First-principles data

1. ordered MgS0.4Te0.6 in I-4m2: DFT (PBEsol) (remark: without LO-TO splitting) highest phonon wavenumber at q = 0 (without LO–TO splitting) 331 cm-1
2. SrPdAuSiGe in C2: DFT-LDA average DOS within approximately ±0.4 eV of the Fermi level 0.443 states/eV per atom, energy relative to the composition-weighted average of SrPdAuSi2 and SrPdAuGe2 in their I-4m2 forms -1.132 meV/atom
3. hexagonal Pd2Ge, sheared by +3.6% between the [0001] and [11-20] axes: r2SCAN+D3(BJ)-ATM theoretical VBM–CBM gap 0.0 eV
4. Hf3Si2 in P4/mbm, under biaxial strain of -2% in the (110) plane: AM05 average volume per atom 17 Å³/atom
5. YScGa2N4 in P4mm, lattice parameters set to YScIn2N4 values: TM (remark: doubtful: the cell isn't fully relaxed) theoretical VBM–CBM gap 0.3 eV
6. La2CuPtAu2Ge4 in C222: r2SCAN+D3(BJ)+SOC (remark: doubtful: it includes the strain energy of another functional's geometry) formation energy -0.7 eV per atom
7. Cd2Zn5O7 in R3m: DFT (PBEsol) (remark: without LO-TO splitting) highest phonon wavenumber at q = 0 (without LO–TO splitting) 566 cm-1
8. In4Al2P3Sb3 in P3m1: HSE06 hybrid DFT theoretical VBM–CBM gap 0.2 eV
9. WRh in Pmma: PET-OMAD-S (machine-learned potential) average volume per atom 14 Å³/atom
10. CsRbPdCl4 in Pmmm: DFT (PBEsol) polycrystalline shear modulus in the Voigt-Reuss-Hill approximation 6.99 GPa, aggregate Young's modulus Y (VRH) 17.60 GPa, Poisson's ratio from the Hill-averaged bulk and shear moduli 0.258, polycrystalline longitudinal sound velocity 2.561 km/s, transverse sound velocity vt of the polycrystalline aggregate 1.462 km/s
11. Sn2SiGe4C in Cm: MS2 average DOS within approximately ±0.4 eV of the Fermi level 0.154 states/eV per atom
12. BaHBrCl in Pm: N12 average volume per atom 27 Å³/atom
13. Ge2P2Te5 in P-3m1: sX-LDA theoretical VBM–CBM gap 0.4 eV
14. ordered Ta0.4Nb0.6N in P-6m2: DFT (PBEsol) average volume per atom 11 Å³/atom
15. B11 TiAg in P4/nmm, +0.8% [110] uniaxial strain: DFT (PBEsol) (remark: without LO-TO splitting) highest phonon wavenumber at q = 0 (without LO–TO splitting) 301 cm-1
16. Cu2TlBSe4 in I-4: r2SCAN0 theoretical VBM–CBM gap 1.9 eV
17. CuIn2PSe2 in I-4m2, 2 GPa: r2SCAN meta-GGA (remark: doubtful) minimum optical phonon frequency ω_min at the Γ point (imaginary modes negative) 47.18 cm-1
18. Li2HgSnSeTe3 in Cm, +1.6% [010] uniaxial strain: DFT (PBEsol) theoretical VBM–CBM gap 0.4 eV
19. NbAuAg in Cmme: HISS average DOS within approximately ±0.2 eV of the Fermi level 0.248 states/eV per atom
20. Ta2NbCN2 in Pm, +1.5% shear strain between [100] and [010]: r2SCAN meta-GGA average DOS within approximately ±0.2 eV of the Fermi level 0.213 states/eV per atom, strain energy 1.223 meV/atom, shearing stress 2.241 GPa
21. NaAlPH in P6_3mc: r2SCAN meta-GGA (remark: without LO-TO splitting) highest phonon wavenumber at q = 0 (without LO–TO splitting) 1671 cm-1
22. Li3EuBi2S6 in C2/m: DFT (PBEsol) average volume per atom 21 Å³/atom
23. LaCoAl5 in P4/mmm, 1.5 GPa: AM05 average DOS within approximately ±0.2 eV of the Fermi level 0.274 states/eV per atom
24. PtPdNi2Si2 in P4mm, -1.6% [001] uniaxial strain: DFT-LDA average volume per atom 12 Å³/atom